With HSE06 on r2SCAN geometries, we obtain for an O atom (bonded to 2 Ga at 1.81 to 1.83 Å) (the lower in coupling of 2 such) in amorphous In-Ga mixed oxide with a molar In-to-Ga ratio of 1:5 (undefected host, quenched structure no. 6) (remark: such values missed their lab check; a learned potential made the glass; the sign means little, as η is near 1) an electric quadrupole coupling constant C_Q of the O-17 nucleus of -5.09 MHz.